We ran HSE06 hybrid DFT on a Ge(Al)-C(N) pair in wurtzite aluminum nitride (No. 186) (charge-state-specific ground-state geometry) (remark: not checked against measurements) and found that its Fermi level above E_V at which the stable charge state changes between +1 and 0, for a hydrostatic volume change of -1.5% is 0.893 eV, its Fermi level above E_V at which the stable charge state changes between +1 and 0, for a hydrostatic volume change of +1.5% is 0.898 eV, its ε(+1/0) − E_VBM at -2% biaxial (001) strain is 0.952 eV, its ε(+1/0) − E_VBM at +2% biaxial (001) strain is 0.821 eV, its ε(+1/0) − E_VBM for the lowest-energy orientation under [100] uniaxial stress at -1% strain is 0.912 eV and its ε(+1/0) − E_VBM for the lowest-energy orientation under [100] uniaxial stress at +1% strain is 0.883 eV.
We ran transition-state theory on rev-vdW-DF2//r2SCAN+rVV10 on the reaction HfCl4 → HfCl3* + Cl* at a full inhibitor layer of hexafluoroacetylacetone (enol) (bound by Hhfac → C5HO2F6* + ½ H2; 2.5 per nm²), less one molecule per cell, on clean (0001) facet of Ru (lateral cell area 1.57 nm², under 10 Pa of gas) (remark: not checked against measurements; the product can fall back, so it assumes a further step that takes 1 s; with estimated vibrations) and found that its common logarithm of the net per-site reaction rate in s⁻¹ at 150 °C, competition from other reactions ignored is -0.6, its common logarithm of the net per-site reaction rate in s⁻¹ at 250 °C, competition from other reactions ignored is -0.4 and its common logarithm of the net per-site reaction rate in s⁻¹ at 350 °C, competition from other reactions ignored is -0.2.
We ran r2SCAN+rVV10 on rescaled rev-vdW-DF2 geometries on Mo_Ir in Ir(100) (site depth 3.8 Å) (remark: the same calculation in rev-vdW-DF2 missed its lab check on pure metals; the real surface reconstructs, unlike this one) and found that its E_f(Mo_Ir) with respect to solid Mo and Ir is -0.99 eV.
We ran r2SCAN+rVV10 on bis(cyclopentadienyl)dihydridomolybdenum adsorbed on a full inhibitor layer of acetic acid (bound by AcOH → C2H3O2* + ½ H2; 7.4 per nm²) on clean (110) facet of W (1.48 nm² supercell) and found that its minimum interatomic distance between H of the adsorbed molecule and O of the inhibitor layer is 2.27 Å, its z(Mo, precursor) − z(top heavy atom, undisturbed layer) is 4.5 Å and its total Bader charge of the adsorbed molecule is -0.02 e.
When a Si atom (in SiH; bonded to H, and to 3 Rh of the surface) of reacted SiH3 (split into SiH (on Rh) and 2 × H (on Rh)) on uncovered (111) face of rhodium (θ = 1.01 nm⁻²) is calculated with RPBE ΔSCF on r2SCAN+rVV10 geometries (remark: not checked against measurements; other products may be lower), the Si 2p3/2 binding energy shift relative to Si bonded to 4 H in gas-phase SiH₄, with the work function of the adsorbate-free surface added is -3.00 eV.
When the product complex of the gas-phase ligand exchange WCl5 + AlH3 → WHCl4 + AlH2Cl (doublet) is calculated with PBE0-D3(BJ)//ωB97X-D3(BJ) (ωB97X-V for some structures) (remark: not checked against measurements; strong spin-orbit coupling is left out), the enthalpy relative to the separated reactants at 298 K is -231.5 kJ mol⁻¹.
When the gas-phase dissociation ICl2⁺ → ICl + Cl⁺ is calculated with ωB97M-V//ωB97X-D3(BJ) (remark: not checked against measurements), the dissociation energy D_0 is 4.91 eV.
When the gas-phase dissociation GaH(OMe)2 → GaH(OMe) + OCH3 is calculated with ωB97M-V//ωB97X-D3(BJ) (remark: not checked against measurements), the ΔE_diss(0 K) is 3.80 eV.
We ran DFT-LDA on polar orthorhombic (space group No. 29) ZrO₂ co-substituted with Al (3.12% of cation sites) and Ga (3.12% of cation sites) plus compensating O-site vacancies (1.56% of O sites) (fully relaxed, one Zr₃₀AlGaO₆₃ special quasirandom structure (SQS), single-domain, x_1 along the long axis and x_3 along P, with P referenced to fluorite) (remark: not checked against measurements) and found that its piezoelectric coefficient e31 is -1.01 C/m², its piezoelectric coefficient e32 is -1.88 C/m², its piezoelectric coefficient e15 is -0.27 C/m² and its piezoelectric coefficient e24 is 1.07 C/m².
When La-doped wurtzite Al₀.₇₅Sc₀.₂₅N with La on 16.7% of cation sites ((0001) thin film, in-plane biaxial strain -2%, one Al₂₈Sc₁₂La₈N₄₈ quasirandom supercell, homogeneous ferroelectric switching along the path through the planar h-BN-like configuration) is calculated with r2SCAN+rVV10 (remark: not checked against measurements), the switching barrier E_b is 389.6 meV per formula unit, the relative energy of the reversed state (initial state = 0, dopants not redistributed) is -7.4 meV per formula unit and the spontaneous polarisation along c, taken as half the switched charge is 114.8 μC cm⁻².
We ran r2SCAN meta-GGA on an O atom (bonded to 1 Ga and 3 Zn at 1.87 to 2.23 Å) in amorphous oxide with a metal composition of In:Ga:Zn = 1:1:2 (defect-free quenched configuration #3) (remark: such values missed their lab check; a learned potential made the glass) and found that its C_Q (e²qQ/h) of ¹⁷O is 3.08 MHz and its η (EFG) is 0.47.
When the gas-phase reaction Al(hfac)Cl2 → Al(hfac)Cl + Cl (hfac: hexafluoroacetylacetonate) is calculated with PBE0-D3(BJ) (remark: not checked against measurements), the reaction enthalpy at 298 K is 432.0 kJ mol⁻¹ and the ΔS_reaction (T = 298 K, P = 1 bar) is 132 J/(mol K).